Formula  Case  Theory  Remark  Result
gas-phase abstraction Cu(P(CH3)3)(acac) + O → Cu(P(CH2)(CH3)2)(acac) + OH  acac: acetylacetonate  PBE0-D3(BJ)//ωB97X-D3(BJ)  the same calculation in ωB97M-V missed its lab check on activation energies; the saddle lies below the separated products  H(TS) − H(separated reactants) at 298 K on the triplet (S = 1) surface -130.1 kJ/mol
bimolecular oxidative-addition reaction between RhH(CO)3(g) and Cl2(g) producing RhHCl2(CO)3(g)  -  ωB97M-V//ωB97X-D3(BJ)  this method missed its lab check on activation energies; spin-contaminated  H(TS) − H(separated reactants) at 298 K on the singlet (S = 0) surface 85.9 kJ/mol
gas-phase reaction AlH(CH3)2 + HBr → AlH(CH3)Br + CH4  -  CCSD(T)//ωB97X-D3(BJ)  the same calculation in ωB97M-V missed its lab check on activation energies; its basis overbinds saddles with such heavy atoms, so the barrier is probably too low  H(TS) − H(separated reactants) at 298 K on the singlet (S = 0) surface 1.8 kJ/mol
the gas-phase abstraction Zn(C2H5)2 + O → Zn(C2H4)(C2H5) + OH  -  r2SCAN-D4//ωB97X-D3(BJ)  the same calculation in ωB97M-V missed its lab check on activation energies; the saddle lies below the separated products  H(TS) − H(separated reactants) at 298 K on the triplet (S = 1) surface -157.1 kJ/mol
the gas-phase protolysis WHCp2(OH) + H2O → WCp2(OH)2 + H2  -  PW6B95-D3(BJ)//ωB97X-D3(BJ)  the same calculation in ωB97M-V missed its lab check on activation energies  H(TS) − H(separated reactants) at 298 K on the singlet (S = 0) surface 190.7 kJ/mol
abstraction reaction SiH2I2 + CF3 → SiHI2 + CHF3 in the gas phase  -  PBE0-D3(BJ)//ωB97X-D3(BJ)  the same calculation in ωB97M-V missed its lab check on activation energies  ΔH‡(298 K) relative to separated reactants on the doublet surface 0.0 kJ/mol
gas-phase reaction of MoO2I2 with (CH3)3CNH2 giving MoO2((CH3)3CNH)I and HI  -  ωB97M-V//ωB97X-D3(BJ)  this method missed its lab check on activation energies  H(TS) − H(separated reactants) at 298 K on the singlet (S = 0) surface 37.1 kJ/mol
gas-phase ligand exchange Cu(P(CH3)3)(acac) + AlCl3 → Cu(P(CH3)3)Cl + Al(acac)Cl2  acac: acetylacetonate  ωB97M-V//ωB97X-D3(BJ)  not checked against measurements; a lower saddle may exist  H(TS) − H(separated reactants) at 298 K on the singlet (S = 0) surface -170.4 kJ/mol
abstraction reaction SiCl(CH3)3 + SiCl3 → Si(CH3)3 + SiCl4 in the gas phase  -  PBE0-D3(BJ)//ωB97X-D3(BJ)  the same calculation in ωB97M-V missed its lab check on activation energies  ΔH‡(298 K) relative to separated reactants on the doublet surface 75.3 kJ/mol
gas-phase reaction Rh(CH2CHCH2)(CO)2 + CH3SH → Rh(CH3S)(CO)2 + CH3CHCH2  -  r2SCAN-D4//ωB97X-D3(BJ)  the same calculation in ωB97M-V missed its lab check on activation energies; the saddle lies below the separated products  H(TS) − H(separated reactants) at 298 K on the singlet (S = 0) surface 8.6 kJ/mol
gas-phase reaction SiI2(OCH3)2 + HI → SiI3OCH3 + CH3OH  -  PW6B95-D3(BJ)//ωB97X-D3(BJ)  the same calculation in ωB97M-V missed its lab check on activation energies  H(TS) − H(separated reactants) at 298 K on the singlet (S = 0) surface 80.7 kJ/mol
homogeneous gas-phase addition reaction MoO2(acac)2 + N2H4 → MoO(NH2NH)(acac)2(OH)  acac: acetylacetonate  ωB97M-V//ωB97X-D3(BJ)  not checked against measurements; part of the path wasn't followed, so the barrier may be higher  H(TS) − H(separated reactants) at 298 K on the singlet (S = 0) surface 108.7 kJ/mol
the gas-phase protolysis WBr5 + N2H4 → W(NH2NH)Br4 + HBr  -  r2SCAN-D4//ωB97X-D3(BJ)  the same calculation in ωB97M-V missed its lab check on activation energies; strong spin-orbit coupling is left out  ΔH‡(298 K) relative to separated reactants on the doublet surface -33.1 kJ/mol
gas-phase reaction IrF6 + CH3SH → Ir(CH3S)F5 + HF  -  PBE0-D3(BJ)//ωB97X-D3(BJ)  the same calculation in ωB97M-V missed its lab check on activation energies; strong spin-orbit coupling is left out  ΔH‡(298 K) relative to separated reactants on the doublet surface 51.9 kJ/mol
gas-phase silylation MoH2(EtCp)2 + SiH4 → MoH2(EtCp)(SiH3) + EtCpH  EtCpH: 1-ethylcyclopentadiene  r2SCAN-D4//ωB97X-D3(BJ)  not checked against measurements; the saddle lies below the separated products; part of the path wasn't followed, so the barrier may be higher  H(TS) − H(separated reactants) at 298 K on the singlet (S = 0) surface 150.9 kJ/mol
gas-phase reaction HfI4 + CH3SH → Hf(CH3S)I3 + HI  -  PBE0-D3(BJ)//ωB97X-D3(BJ)  the same calculation in ωB97M-V missed its lab check on activation energies  H(TS) − H(separated reactants) at 298 K on the singlet (S = 0) surface 50.9 kJ/mol